Simulation summary

According to HSE06, the (11-20) surface of YAgOSe in R-3m (7.9 Å film) has an ionization potential (IP) of 5.60 eV.
At the HSEsol level, Ta2Sn2S7Se in P3m1 shows a mean density of states in a window of roughly ±0.4 eV centred on E_F of 0.240 states/eV per atom.
At the PET-MAD-S 1.6 (machine-learned potential) level, a chlorine atom occupying a selenium lattice site (site 1 of 2) in TiPt2S2Se4 in P-3m1 (1 out of 16) (remark: doubtful: it includes the strain energy of another functional's geometry) shows a substitution energy of 0.15 eV.
According to HSE06, a (100) film of CaMg2Cu4 (about 13 Å thick (on the ordered crystal's own axes), with Co for the outermost Cu) has a theoretical E_g of 0.00 eV.